[PET-OMat-S (machine-learned potential)] InScN2 (space group R3m): volume = 15.4 Å³ per atom